optB88-vdW//rev-vdW-DF2 run on reaction Ir(EtCp)(CO)2* + O* → Ir(EtCp)(CO)* + CO2* on Ir(111) precovered with 7.4 O per nm², 1.61 nm² cell (remark: the same calculation in rev-vdW-DF2 missed its lab check on clean surfaces' barriers) finished: barrier height from the separately adsorbed reactants = 1.71 eV
ωB97M-V/C-PCM//B3LYP-D4 run on reaction of Si(NHSiH3)F2-NHSiH3 (Si3N4 cluster model) with two HF in water to break the Si–N bond, 3 further explicit waters, etchant at 1 mol/L, its parts already together, associative path (remark: this method missed its lab check; the change with temperature is unreliable; ωB97M-V's Si-N barriers are far below those from measured etch rates) finished: per-bond log10 TST rate (rate in s⁻¹) for 1 M preassociated etchant at T = 80 °C = 2.8
rev-vdW-DF2 run on Al(acac)I adsorbed on Al/Cu-terminated η2-CuAl(001) (axes b < c < a), acac: acetylacetonate finished: max. C-O bond length (adsorbate) = 1.50 Å, d(Al–I) in the adsorbate = 2.52 Å
HSE06 on r²SCAN geometries run on amorphous Ga-Zn mixed oxide with a molar Ga-to-Zn ratio of 1:1, Ga atom (neighbours O at 1.83, 1.84, 1.88 and 1.95 Å; nearest metal Zn at 3.08 Å; 2.71 Å from the defect) at an O vacancy (charge +2; the missing O was bonded to 2 Ga and 1 Zn; nearest metals Ga at 1.9 Å, Zn at 2.0 Å, Ga at 2.7 Å, Ga at 3.3 Å and Zn at 3.4 Å) (remark: such values missed their lab check; a learned potential made the glass) finished: ⁷¹Ga NMR quadrupolar coupling parameter C_Q = 20.7 MHz, asymmetry parameter of the nuclear quadrupole interaction = 0.64
rev-vdW-DF2 run on reaction SiH4* → SiH3* + H* on Si-terminated MnP-type RhSi(011) (axes b < a < c) precovered with 4.4 PF3 per nm², 1.58 nm² cell (remark: this method missed its lab check on clean surfaces' barriers; an adsorbed state may be short-lived; it may split as it lands; no saddle was found on the path) finished: barrier along the proposed path, relative to the adsorbed reactant = 0.01 eV
HSE06 on r²SCAN geometries run on amorphous In-Zn mixed oxide with a molar In-to-Zn ratio of 1:3, O atom (bonded to 1 In and 3 Zn; 3.37 Å from the defect) at an O vacancy (charge 0; the missing O was bonded to 4 Zn; nearest metals Zn at 1.6 Å, Zn at 1.8 Å, Zn at 1.9 Å, Zn at 2.1 Å and Zn at 3.5 Å) (remark: such values missed their lab check; a learned potential made the glass) finished: ¹⁷O quadrupole coupling constant (C_Q) = 2.04 MHz
r²SCAN+rVV10 run on Ge(111) surface with each topmost Ge atom bonded to one H atom, etch step (*Ge)SiHF2 → *GeF + SiHF(g) (SiHF leaving), 1.25 nm² cell finished: outward dipole difference per cell, μ_final − μ_initial, between the surfaces after and before the step, with any gaseous product desorbed = -0.07 e Å
r²SCAN run on ditungsten nitride (W2N) in I41/amd, freestanding [110]-oriented nanowire, 0.55 nm in diameter,, 12 atoms per repeat, as W8N4 finished: proportion of bulk bonds up to 2.53 Å long missing from the unrelaxed as-cut structure = 38 %, share of atoms with fewer nearest neighbours than in the bulk (ideal cut) = 83 %
finite-field PBEsol run on α-cristobalite SiO2(101) with 4.9 single silanols per nm², those unreacted O-H bonds that were held in place (3 per cell) around the step O-H* + Si(nPr)(OMe)3 → O-Si(OMe)3* + C3H8, 1.6 nm² cell (remark: not checked against measurements; the product may have lower forms; each bond is taken as a local mode) finished: sum of the infrared intensities of their stretching vibrations after the step, for light polarized along the surface normal = 12 km/mol
HSE06 run on zinc-blende GaP in F-43m, Sn on P's site, charge 0, spin 1/2, about C1 symmetry, nucleus: P with 4 Ga at 2.34 to 2.37 Å, 3.91 Å from the atom with the most spin (remark: the isotropic part lacks core polarization) finished: ³¹P Fermi contact hyperfine constant = 43.2 MHz, anisotropic part of the ³¹P hyperfine tensor, (A∥ − a_iso)/2 = 22.5 MHz
RPBE on r²SCAN geometries run on Ta2AlC in P63/mmc, Ni substituting for C (remark: not checked against measurements) finished: defect formation energy of dissolved Ni, carbon chemical potential from diamond, Ni from its bulk = 4.30 eV
r²SCAN with a full core hole run on amorphous InGaZnO4 of low density (5.53 g/cm³), O atom (of a hydroxyl; neighbours In at 2.15 Å (which has 6 O), In at 2.19 Å (6 O), In at 2.48 Å (6 O); H at 0.964 Å; 0.96 Å from the defect) at interstitial H (charge +1; as a hydroxyl; nearest metals In at 2.6 Å, Zn at 2.7 Å, In at 2.8 Å, Ga at 3.0 Å and In at 3.1 Å) (remark: such values missed their lab check; a learned potential made the glass) finished: shift in the O K-edge absorption threshold with respect to the same atom without the defect = 1.75 eV, shift of the intensity-weighted mean energy of the O K-edge absorption vs. the same atom with the defect absent = 1.19 eV
r²SCAN + T-matrix and Boltzmann transport run on zinc-blende GeSi in F-43m, W on Si's site, ordered model, charge -1, 1 unpaired electron, no free-carrier scattering, 1e20 defects/cm³ (remark: this method missed its lab check on dopants that give free carriers; leaves out scattering by the defect's spin or reorientation; the real, disordered material conducts heat much less well; the force constants are rough; sensitive to a small gap between the defect's levels) finished: mode-averaged phonon-defect scattering rate at 0.5 THz with only the interatomic force constants (IFCs) perturbed = 0.050 ns⁻¹, mode-averaged phonon-defect scattering rate at 1 THz with only the interatomic force constants (IFCs) perturbed = 0.71 ns⁻¹, mode-averaged phonon-defect scattering rate at 1.5 THz with only the interatomic force constants (IFCs) perturbed = 3.2 ns⁻¹, mode-averaged phonon-defect scattering rate at 2 THz with only the interatomic force constants (IFCs) perturbed = 11 ns⁻¹, mode-averaged phonon-defect scattering rate at 3 THz with only the interatomic force constants (IFCs) perturbed = 100 ns⁻¹, mode-averaged phonon-defect scattering rate at 4 THz with only the interatomic force constants (IFCs) perturbed = 69 ns⁻¹
r²SCAN run on amorphous Ga-Zn mixed oxide with a molar Ga-to-Zn ratio of 5:1, Ga atom (bonded to 4 O; 3.55 Å from the defect) at an O vacancy holding two H (charge +2; as one H on metal and a hydroxyl; the missing O was bonded to 3 Ga; nearest metals Ga at 1.6 Å, Ga at 2.6 Å, Ga at 3.0 Å, Ga at 3.3 Å and Ga at 3.3 Å) (remark: not checked against measurements; a learned potential made the glass; without the cell's charged background, about 0.2 eV higher per unit of positive charge; with the core hole its sign may differ) finished: ΔE_B(Ga 1s, initial state) with respect to the pristine-film Ga average = 0.27 eV, initial-state chemical shift of the Ga 1s XPS binding energy from the same atom's defect-free value = 0.17 eV
HSE06 run on monoclinic zirconia, complex of Y substituting for Zr and F substituting for O, charge +1, spin 1/2, on the O site with 3 Zr at a mean 2.09 Å, about C1 symmetry, nucleus: Zr with 7 O at 2.05 to 2.28 Å, 2.18 Å from the atom with the most spin (remark: the isotropic part is numerically unsure by about 3 MHz; the isotropic part lacks core polarization) finished: ⁹¹Zr hyperfine interaction tensor eigenvalue closest to zero = 9.42 MHz, ⁹¹Zr hyperfine interaction tensor eigenvalue of second-largest magnitude = 10.2 MHz, ⁹¹Zr principal hyperfine coupling constant of largest magnitude = 11.5 MHz
TASK on r²SCAN+rVV10 geometries run on I-doped 2H-MoS2 (P63/mmc) with 1% of S sites substituted (3.7×10²⁰ cm⁻³), bulk layered crystal, periodic array of neutral dopants, at the undoped r2SCAN+rVV10 lattice, no spin-orbit coupling (remark: not checked against measurements; its carriers are neither clearly free nor bound) finished: energy of the conduction valley at K relative to the valley between Γ and K (undoped host) = -0.072 eV
HSE06 on r²SCAN+rVV10 geometries run on a 6-layer stack of WSe2 in AbA BcB CaC BcB CaC BcB stacking, sites lettered from the bottom, anions in capitals (remark: not checked against measurements) finished: fraction of the CBM state localized on layer 5 from the bottom = 13 %, fraction of the CBM state localized on layer 6 from the bottom = 5 %
optB86b-vdW on r²SCAN geometries run on tantalum nitride (TaN) in P-6m2, Bi diffusing by the vacancy mechanism, on Ta's site, paired with a vacancy of Ta, rich limits set by the pure elements or spontaneous vacancies, ignoring other compounds (remark: the same calculation in r2SCAN missed its lab check; a structure wasn't relaxed in its final electronic state; diffusion in real samples may be far faster) finished: E_a for diffusion, equilibrium c_v, Ta-rich = 6.66 eV, E_a for diffusion, equilibrium c_v, N-rich = 4.00 eV
ωB97X-D3(BJ) run on transition state of the gas-phase silylation Ir(EtCp)(CO)2 + SiH4 → Ir(SiH3)(CO)2 + EtCpH, singlet path, step 1 of 2; EtCpH: 1-ethylcyclopentadiene finished: scissile Ir–C bond distance = 2.13 Å, MBO(Ir–C) for the bond broken during the reaction = 1.67, scissile H–Si bond distance = 1.55 Å, MBO(H–Si) for the bond broken during the reaction = 0.77, r_Ir–Si (bond formed during the reaction) = 2.78 Å, MBO of the Ir–Si bond that forms in the reaction = 0.25
r²SCAN with HSE06 band edges run on silicon carbodiimide nitride (Si2CN4) in Aea2, S substituting for N, on the 8b site with 1 C neighbours at a mean 1.21 Å (remark: the carriers may be the host's own; a charge may not be stable; this method missed its lab check) finished: lowest stable charge state = -2 e
HSE06 (partly with r²SCAN force constants) + T-matrix and Boltzmann transport run on beta-Ga2O3 in C2/m, interstitial Al, charge +3, no free-carrier scattering, 1e20 defects/cm³, averaged over directions (remark: the same calculation in r2SCAN missed its lab check on dopants that give free carriers; the defect's scattering is probably a little low) finished: lattice contribution to the thermal conductivity at 200 K = 15.9 W m⁻¹ K⁻¹, lattice contribution to the thermal conductivity at 400 K = 8.74 W m⁻¹ K⁻¹, lattice contribution to the thermal conductivity at 600 K = 6.23 W m⁻¹ K⁻¹
TASK run on O interstitial near the amorphous HfO2/amorphous In2O3 interface, 1.0 Å into the amorphous In2O3 from interface 1, bonded to 1 Hf + 2 In at charge +2, bonded to 2 Hf + 2 In at charge -2 (remark: one site in one model; the defect moves or rebonds away from this site; not converged with the cell's size; its depth differs with its charge; the same calculation in HSE06 missed its lab check) finished: U_eff (q = 0) = 1.03 eV, U_eff (q = -1) = -0.55 eV
r²SCAN ΔSCF on r²SCAN+rVV10 geometries run on clean Rh(111), C atom (in C6H14NSi; bonded to 3 H and C; one of 4 alike) of reacted SiH3(NiPr2) (split into C6H14NSi (on Rh) and 3 × H (on Rh)), coverage 1.01 per nm² (remark: not checked against measurements; other products may be lower; the hole is probably overscreened in this small cell; a charge-transfer final state, so the main line may lie higher) finished: work-function-corrected C 1s BE shift (adsorbate-free surface Φ added) relative to C bonded to 3 H and C in gas-phase SiH3(NiPr2) = -0.57 eV
harmonic transition-state theory on rev-vdW-DF2 run on formation of MoBr2* and N* from MoNBr2* on the Mo/N-terminated β-Mo2N(001) slab (remark: this method missed its lab check on barriers; a lower path, on which other bonds change too, may exist; a much lower path may exist) finished: log10 of the forward rate coefficient in s⁻¹ at 200 °C = 0.3, log10 of the forward rate coefficient in s⁻¹ at 300 °C = 2.5, log10 of the forward rate coefficient in s⁻¹ at 400 °C = 4.1, log10 of the reverse reaction rate per site in s⁻¹ at unit coverages and 300 °C = 1.3
r²SCAN run on GaP:Ge (F-43m, [Ge] = 1.5×10²¹ cm⁻³, 6.25% of the Ga sublattice), periodic array of neutral dopants, at the undoped r2SCAN lattice, no spin-orbit coupling (remark: not checked against measurements) finished: spectral weight of the unfolded band at the Fermi surface = 53 %, Ge character of the band at the Fermi surface = 19 %, projected weight of the undoped band on the atom to be replaced, at the Fermi surface = 3.8 %
HISS run on diamond cubic silicon in Fd-3m, complex of a Ga substitutional and an Au substitutional, net spin 1 μB at charge -1 and 0 μB at charge -2 (remark: such values missed their lab check) finished: spectral width of the emission at T = 0 K (h⁺ capture, initial q = -2) = 0.12 eV
r²SCAN run on amorphous In-Zn mixed oxide with a molar In-to-Zn ratio of 1:2, In atom (bonded to 5 O at 2.09 to 2.13 Å), defect-free, quenched sample 3 (remark: such values missed their lab check, which had only other elements; a learned potential made the glass) finished: nuclear quadrupole interaction constant C_Q(¹¹⁵In) = 265 MHz, asymmetry parameter of the nuclear quadrupole interaction = 0.20
r²SCAN ΔSCF on HSE06+D3(BJ) geometries run on amorphous Al2O3/monolayer MoS2 stack, S atom (bonded to 3 Mo at 2.36 to 2.37 Å; 3.2 Å from the defect's centre; 1.4 Å into the monolayer MoS2 from the other interface) at an S vacancy (charge -2; spin moment 2 μB; 1.6 Å into the monolayer MoS2 from the interface) in a stack (remark: atoms' shifts narrowly missed their lab check; one small model of the interface; the mean of any spin-split line) finished: ΔE_B(S 2p) relative to the mean defect-free monolayer MoS2 line = -0.99 eV
RPBE + a Boltzmann size-effect model run on LaCu2Si2 in I4/mmm, averaged over orientations, single crystal with fully diffuse surfaces (remark: not checked against measurements; its bulk resistivity comes from a calculation that missed its lab check) finished: resistivity of a 5 nm wide square wire at 295 K = 43.7 uOhm cm, resistivity of a 10 nm wide square wire at 295 K = 27.9 uOhm cm, resistivity of a 20 nm wide square wire at 295 K = 19.9 uOhm cm, resistivity of a 50 nm wide square wire at 295 K = 15.2 uOhm cm
HSE06 run on O interstitial near the amorphous Al2O3/amorphous In3GaZn2O8 interface, 1.3 Å into the amorphous Al2O3 from interface 1, bonded to 2 O at charge +2, bonded to 3 Al at charge -2 (remark: one site in one model; a metastable level; includes a wider rearrangement of the stack; the defect moves or rebonds away from this site; not converged with the cell's size; its depth differs with its charge; this method missed its lab check; includes rebonding) finished: offset ΔQ of the potential energy minima in the configuration coordinate diagram, 0/-1 = 21.4 amu^½ Å
transition-state theory on r²SCAN+rVV10 run on amorphous SiO_x network with stoichiometry x = 1.75 (represented by Si40O70), reaction Si-O + HCl → Si-Cl + H-O of one molecule with one Si-O bond, at one 1.65 Å bond picked for a low transition state, with the attacked Si bonded to 3 O and 1 Si, and the leaving O to 2 Si at an angle of 146° to the bond (remark: not checked against measurements; the glass is a bond-switching model; rough, as the saddle's unstable mode wasn't resolved; no tunnelling or back reaction) finished: log10(A/s⁻¹) at 25 °C (ZPE term included in A) = 11.9, log10 of the rate constant in s⁻¹ from the pre-reaction complex at 400 °C = 2.1, log₁₀ of the pseudo-first-order rate constant per bond in s⁻¹, in equilibrium with gas at 1 bar and 400 °C = -1.1, log10(A/s⁻¹) at 400 °C (ZPE term included in A) = 11.7, log10 of the rate constant in s⁻¹ from the pre-reaction complex at 900 °C = 6.1, log₁₀ of the pseudo-first-order rate constant per bond in s⁻¹, in equilibrium with gas at 1 bar and 900 °C = 1.7
HSE06 run on monoclinic hafnium oxide, complex of Ta substituting for Hf and Sc substituting for Hf, charge +1, spin 1/2, about C1 symmetry, nucleus: Ta with 7 O at 1.94 to 2.23 Å, part of the defect, 5.35 Å from the atom with the most spin finished: site spin magnetisation (Voronoi-cell integration) = 0.000 electrons